- bare Ru(0001) vs. methylated amorphous SiO<sub>2</sub> standing in for SiOCH, σ(Si-CH<sub>3</sub>) = 2.8 nm⁻², σ(OH) = 1.4 nm⁻², initial uptake of (benzene)(1,3-cyclohexadiene)ruthenium after the inhibitor acetic acid (100 Pa; a layer with a one-molecule gap in each cell wherever it stays, which leaves SiOCH with none), 10 Pa precursor partial pressure: transition-state theory on optB88-vdW//r²SCAN+rVV10 (no better than guessing on published processes) (remark: r2SCAN+rVV10 missed its lab check on sticking probabilities; first steps on ideal surfaces, not a film's selectivity; one patch of a glass that a learned potential made; the limits are for a further step that takes 1 s or no time; the slab may have a lower form; this approach missed its lab check on selectivity; uptake on Ru(0001) is rough; uptake on SiOCH may be too low) lower limit of log10 of the uptake-rate ratio Ru(0001)/SiOCH at 150 °C -19.4, lower limit of log10 of the uptake-rate ratio Ru(0001)/SiOCH at 250 °C -15.5, lower limit of log10 of the uptake-rate ratio Ru(0001)/SiOCH at 350 °C -12.8, maximum log10 ratio of uptake rates, Ru(0001) over SiOCH, at 150 °C (upper bound) -16.7, maximum log10 ratio of uptake rates, Ru(0001) over SiOCH, at 250 °C (upper bound) -10.7, maximum log10 ratio of uptake rates, Ru(0001) over SiOCH, at 350 °C (upper bound) -6.7